{"formula": "lanthanum yttrium oxide (LaYO3)", "sg": "P-6m2", "case": "neutral V(La) center, 30-atom cell, from the pure elements", "xc": "HSE06", "remark": "doubtful: it includes the strain energy of another functional's geometry", "E_form [eV]": 12.22}
{"formula": "W7Ta", "sg": "R-3m", "case": "neutral V(W) center (site 3 of 3), 32-atom cell, W-rich", "xc": "HSE06", "remark": "doubtful: it includes the strain energy of another functional's geometry", "E_form [eV]": 4.99}
{"formula": "Ba4Au2AsP", "sg": "P2/m", "case": "neutral As vacancy, 32-atom cell, from the pure elements", "xc": "r²SCAN", "E_form [eV]": 2.75}
{"formula": "PtSnSe4", "sg": "P-3m1", "case": "neutral V(Pt) center, 48-atom cell, from the pure elements", "xc": "LDA", "remark": "doubtful: it includes the strain energy of another functional's geometry", "E_form [eV]": 3.24}
{"formula": "NiCo2Ir", "sg": "I-4m2", "case": "neutral V(Ir) center, 32-atom cell, from the pure elements", "xc": "PBEsol", "E_form [eV]": 1.87}
{"formula": "InGa3As2Sb2", "sg": "C2", "case": "neutral In vacancy, 32-atom cell, from the pure elements", "xc": "PET-OMAD-S (machine-learned potential)", "E_form [eV]": 2.24}
{"formula": "ordered NbAs0.25P0.75", "sg": "Pc", "case": "neutral V(Nb) center (next to 2 As and 4 P), 32-atom cell, from the pure elements", "xc": "HSE06", "remark": "doubtful: it includes the strain energy of another functional's geometry", "E_form [eV]": 4.99}
{"formula": "In2Ga3AsSb4", "sg": "Cm", "case": "neutral Ga vacancy (site 3 of 3), 30-atom cell, from the pure elements", "xc": "HSE06", "remark": "doubtful: it includes the strain energy of another functional's geometry", "E_form [eV]": 3.03}
{"formula": "Co2Ag3Cu2", "sg": "Cm", "case": "neutral Ag-on-Co antisite (next to 5 Ag, 2 Co and 5 Cu), 35-atom cell, from the pure elements", "xc": "MACE-MPA-0 (machine-learned potential)", "E_form [eV]": -0.66}
{"formula": "ordered Sr0.5Ca0.5Al2O4", "sg": "Imm2", "case": "neutral V(O) center (site 3 of 3), 42-atom cell, from the pure elements", "xc": "PBEsol", "E_form [eV]": 6.09}
{"formula": "Ti5Ta5Si6", "sg": "Amm2", "case": "neutral Ti-on-Ta antisite (next to 5 Si, 4 Ta and 6 Ti), 32-atom cell, from the pure elements", "xc": "PET-MAD-S 1.6 (machine-learned potential)", "E_form [eV]": -0.29}
{"formula": "Pd2IrMg6", "sg": "P-3m1", "case": "neutral V(Pd) center, 36-atom cell, from the pure elements", "xc": "r²SCAN", "E_form [eV]": 2.06}
{"formula": "In3AgY3Ge2", "sg": "P31m", "case": "neutral V(In) center, 27-atom cell, from the pure elements", "xc": "PBEsol", "E_form [eV]": 0.96}
{"formula": "AgPt9Y2", "sg": "P4/mmm", "case": "neutral Ag(Pt) center (site 4 of 4), 24-atom cell, from the pure elements", "xc": "HSE06", "remark": "doubtful: it includes the strain energy of another functional's geometry", "E_form [eV]": 0.29}
{"formula": "Ti4C2AsP", "sg": "P-6m2", "case": "neutral Ti(i) center, 32-atom cell, from the pure elements", "xc": "AM05", "remark": "doubtful: it includes the strain energy of another functional's geometry", "E_form [eV]": 2.78}
{"formula": "NiCo3Si2", "sg": "Pmn2_1", "case": "neutral Ni(Si) center (next to 8 Co and 2 Ni), 24-atom cell, from the pure elements", "xc": "PET-OMat-S (machine-learned potential)", "E_form [eV]": 2.12}
{"formula": "KH3Cu2P2O8F2", "sg": "C2/m", "case": "neutral V(O) center (site 1 of 3), 36-atom cell, from the pure elements", "xc": "r²SCAN", "remark": "doubtful: the run may have ended in a false, metastable or unconverged electronic or spin state", "E_form [eV]": 3.44}
{"formula": "V2PdS2Se4", "sg": "C2/m", "case": "neutral v(V) center, 27-atom cell, from the pure elements", "xc": "rVV10", "E_form [eV]": 3.92}
{"formula": "Rb2TeO2F4", "sg": "I4/m", "case": "neutral V(F) center, 36-atom cell, from the pure elements", "xc": "HSE06", "remark": "doubtful: it includes the strain energy of another functional's geometry", "E_form [eV]": 3.97}
{"formula": "Ga3CuIr4La2", "sg": "P-4m2", "case": "neutral V(Ir) center (site 1 of 3), 30-atom cell, from the pure elements", "xc": "SG4", "remark": "doubtful: it includes the strain energy of another functional's geometry", "E_form [eV]": 1.53}
{"formula": "TaZr3Hf3N8", "sg": "R-3m", "case": "neutral Ta(Hf) center, 30-atom cell, from the pure elements", "xc": "HSE06", "remark": "doubtful: it includes the strain energy of another functional's geometry", "E_form [eV]": 1.72}
{"formula": "Rb2TeN2", "sg": "C2/c", "case": "neutral Te vacancy, 30-atom cell, from the pure elements", "xc": "r2SCAN+rVV10", "remark": "doubtful: it includes the strain energy of another functional's geometry", "E_form [eV]": 3.65}
{"formula": "LuCaNaH6", "sg": "P-6", "case": "neutral He(i) center, 27-atom cell, from the pure elements", "xc": "PBEsol", "E_form [eV]": 0.80}
{"formula": "RuIrCu2Al8", "sg": "C222", "case": "neutral Cu vacancy (next to 8 Al and 2 Ru), 36-atom cell, from the pure elements", "xc": "PBEsol", "E_form [eV]": 1.21}
{"formula": "Zn3STe2", "sg": "C222", "case": "neutral Zn(i) center, 24-atom cell, from the pure elements", "xc": "HSE06", "E_form [eV]": 1.90}
{"formula": "Al6GaAg2", "sg": "C2/m", "case": "neutral Ga(Al) center (next to 4 Ag, 7 Al and 1 Ga), 27-atom cell, from the pure elements", "xc": "LDA", "remark": "doubtful: it includes the strain energy of another functional's geometry", "E_form [eV]": 0.03}
{"formula": "ordered In0.75Ga0.25P0.25Sb0.75", "sg": "R3m", "case": "neutral V(Sb) center (next to 1 Ga and 3 In), 32-atom cell, from the pure elements", "xc": "HSE06", "remark": "doubtful: it includes the strain energy of another functional's geometry", "E_form [eV]": 2.35}
{"formula": "Sn3Ge4Se2Te5", "sg": "Cm", "case": "neutral V(Ge) center (site 1 of 4), 42-atom cell, from the pure elements", "xc": "PBEsol", "E_form [eV]": 0.35}
{"formula": "CaAu4Al8Si", "sg": "P4mm", "case": "neutral Au vacancy (site 1 of 4), 28-atom cell, from the pure elements", "xc": "PBEsol", "E_form [eV]": 2.74}
{"formula": "ordered ZnS0.125Se0.875", "sg": "Cm", "case": "neutral V(Se) center (site 3 of 5), 32-atom cell, from the pure elements", "xc": "PBEsol", "remark": "doubtful: it relaxed to a cell whose proportions differ from the given one's by over 8%", "E_form [eV]": 3.52}
{"formula": "Ti12Zr6O", "sg": "R-3m", "case": "neutral V(Ti) center (13-fold site), 38-atom cell, from the pure elements", "xc": "PBEsol", "E_form [eV]": 2.13}
{"formula": "CdNi4Lu", "sg": "F-43m", "case": "neutral V(Ni) center, 24-atom cell, from the pure elements", "xc": "PBEsol", "E_form [eV]": 1.75}